We ran HSE06 on a (110)-oriented CaAuAgIn surface in #216 (film thickness 9.8 Å) (remark: doubtful) and found that its electronic DOS in a window of about ±0.2 eV centered on the Fermi energy is 0.440 states/eV per atom. We ran HSE06 on the (0001) surface of HfSi2 in P6222 (11.3 Å film) (remark: doubtful) and found that its electronic DOS in a window of about ±0.2 eV centered on the Fermi energy is 0.322 states/eV per atom. We ran r2SCAN on a (110)-oriented RuIr2Co surface in #123 (film thickness 5.7 Å) (remark: doubtful) and found that its electronic DOS in a window of about ±0.2 eV centered on the Fermi energy is 1.035 states/eV per atom, its spin polarization near EF is -8.28 % and its largest on-site spin moment is 2.061 μ_B. We ran HSE06 on Mg3Sc3Pd2Au in #189 and found that its electronic DOS in a window of about ±0.2 eV centered on the Fermi energy is 0.679 states/eV per atom. We ran r2SCAN on the (110) surface of TiAg2Al in P4/mmm (8.4 Å film) and found that its electronic DOS in a window of about ±0.2 eV centered on the Fermi energy is 0.609 states/eV per atom, its spin polarization near EF is 31.09 % and its largest on-site spin moment is 1.511 μ_B. When a (010) thin film of TiPd (thickness: approx. 11 Å, indexing: ordered cell, substitution: Pt for outermost Pd) is calculated with r2SCAN, the electronic DOS in a window of about ±0.2 eV centered on the Fermi energy is 1.013 states/eV per atom. We ran r2SCAN+SOC on Nb6VPd in I4/mmm and found that its electronic DOS in a window of about ±0.2 eV centered on the Fermi energy is 0.907 states/eV per atom. We ran PBEsol on the (110) surface of YSc4Pd5 in P4/mmm (4.7 Å film) and found that its electronic DOS in a window of about ±0.2 eV centered on the Fermi energy is 0.819 states/eV per atom. We ran HSE12 on a (010)-oriented CaNbBi2O8 surface in #65 (film thickness 3.6 Å) and found that its electronic DOS in a window of about ±0.2 eV centered on the Fermi energy is 0.431 states/eV per atom. We ran PBEsol on ordered Sr0.5Ca0.5AuGa in #164 and found that its electronic DOS in a window of about ±0.2 eV centered on the Fermi energy is 0.538 states/eV per atom. We ran r2SCAN+rVV10 on a (001)-oriented WRu2 surface in #141 (film thickness 17.6 Å) and found that its electronic DOS in a window of about ±0.2 eV centered on the Fermi energy is 0.782 states/eV per atom. We ran SOGGA on a (110)-oriented Nb3Ir4Zn surface in #123 (film thickness 10.1 Å) and found that its electronic DOS in a window of about ±0.2 eV centered on the Fermi energy is 0.928 states/eV per atom. We ran PBEsol on a (100)-oriented Zr5NbC5 surface in #12 (film thickness 9.8 Å) and found that its electronic DOS in a window of about ±0.2 eV centered on the Fermi energy is 0.474 states/eV per atom. We ran r2SCAN on a (110)-oriented Ti3WCo2 surface in #123 (film thickness 8.6 Å) and found that its electronic DOS in a window of about ±0.2 eV centered on the Fermi energy is 0.940 states/eV per atom. We ran HSE06 on LaAgPb in #186 and found that its electronic DOS in a window of about ±0.2 eV centered on the Fermi energy is 0.132 states/eV per atom. We ran r2SCAN+SOC on the (110) surface of Ba6Mg2In in Fmmm (11.2 Å film) and found that its electronic DOS in a window of about ±0.2 eV centered on the Fermi energy is 0.981 states/eV per atom.